Simulation summary

cubic RbAu (Pm3̄m, #221), Zn-for-Au substitution, sublattice concentration 1/16 | RPBE+D3 (remark: doubtful: it includes the strain energy of another functional's geometry) | substitution energy 0.46 eV
β-Si3N4 (P63/m), Sb substituting for Si, 1 in 12 | SevenNet-0 (machine-learned potential) | substitution energy 5.32 eV
orthorhombic ordered Si₀.₅Sn₀.₂₅Ge₀.₂₅ (Pmm2, #25), In-for-Si substitution (next to 4 Sn), sublattice concentration 1/12 | r2SCAN+rVV10 (remark: doubtful: it includes the strain energy of another functional's geometry) | substitution energy 0.55 eV
tetragonal NaLiAsPN₄ (I4̄, #82), S-for-N substitution, sublattice concentration 1/16 | r2SCAN meta-GGA (remark: doubtful: it includes the strain energy of another functional's geometry) | substitution energy 1.98 eV
tetragonal Cu₂TlInSe₄ (I4̄, #82), Pt-for-Cu substitution (site 2 of 2), sublattice concentration 1/8 | DFT (PBE) | substitution energy 0.97 eV
cubic KRbWCl₆ (F4̄3m, #216), Mo-for-W substitution, sublattice concentration 1/4 | DFT (PBEsol) | substitution energy -0.44 eV
zinc-blende GaP, Zn-for-Ga substitution, sublattice concentration 1/16 | DFT (PBE) | substitution energy 0.84 eV
trigonal Ga₂AlP₂As (P3m1, #156), C-for-As substitution, sublattice concentration 1/4 | MACE-MPA-0+D3(BJ) (machine-learned potential) | substitution energy 1.89 eV
monoclinic CSi₅ (C2/m, #12), P-for-C substitution, sublattice concentration 1/6 | DFT (PBE) | substitution energy -1.20 eV
orthorhombic Ga₂Al₂As₃Sb (Pmm2, #25), Ge-for-Sb substitution, sublattice concentration 1/4 | DFT (PBEsol) | substitution energy 0.59 eV
rhombohedral ordered Ge₀.₇₅Si₀.₂₅O₂ (R3̄, #148), Sb-for-Ge substitution, sublattice concentration 1/6 | DFT-LDA (remark: doubtful: it includes the strain energy of another functional's geometry) | substitution energy 2.16 eV
triclinic SiGe₃N₄O₂ (P1, #1), C-for-N substitution (site 2 of 4), sublattice concentration 1/12 | DFT (PBE) | substitution energy 2.82 eV
C15 ScAl2 (Fd-3m), Hf substituting for Sc, 1 in 8 | r2SCAN meta-GGA | substitution energy 0.11 eV
monoclinic ordered GaP₀.₅As₀.₅ (Pm, #6), Ge-for-As substitution (site 1 of 3), sublattice concentration 1/6 | DFT (PBEsol) (remark: doubtful) | substitution energy 1.18 eV
orthorhombic B₅P₃As₂ (Imm2, #44), Ge-for-P substitution (site 2 of 2), sublattice concentration 1/9 | DFT (PBEsol) (remark: doubtful) | substitution energy 1.90 eV
trigonal Sc₂InN₃ (P3̄m1, #164), Cd-for-In substitution, sublattice concentration 1/8 | r2SCAN meta-GGA (remark: doubtful) | substitution energy 1.77 eV
ferrite (Fe), substitutional Mn, sublattice concentration 1/32 | DFT (PBE) | substitution energy 0.20 eV
trigonal VSi₂ (P3₁12, #151), Bi-for-Si substitution, sublattice concentration 1/18 | MACE-MPA-0 (machine-learned potential) | substitution energy 3.81 eV
In4GaAs5 (Cm), Cd substituting for In (site 4 of 4), 1 in 12 | r2SCAN meta-GGA (remark: doubtful) | substitution energy 0.95 eV
orthorhombic Mg₃VN₃ (Cmcm, #63), S-for-N substitution (5-fold site), sublattice concentration 1/12 | PET-OMat-S+D3(BJ) (machine-learned potential) | substitution energy 1.00 eV
monoclinic MgCuO₂ (P2₁/m, #11), Ag-for-Cu substitution (site 2 of 2), sublattice concentration 1/8 | r2SCAN meta-GGA | substitution energy 1.12 eV
monoclinic Sn₂Si₄C₅Ge (Pm, #6), Bi-for-Sn substitution (4-fold site), sublattice concentration 1/4 | PET-MAD-S 1.6 (machine-learned potential) | substitution energy 0.74 eV
wurtzite AlN, Ga-for-Al substitution, sublattice concentration 1/24 | DFT-LDA | substitution energy 1.90 eV
Cd2SSe (R3m), P substituting for S, 1 in 7 | DFT (PBEsol) | substitution energy 2.26 eV